Within PBEsol+SOC, a neutral zinc-site vacancy in Cd1 Mg1 O4 Zn2 [#111] (32-atom cell) is found to have a M_tot per cell of 1.933 μB, a maximum spin magnetic moment on a single atom of 0.230 μB and a largest single-atom μ_orb (magnitude) of 0.003 μB.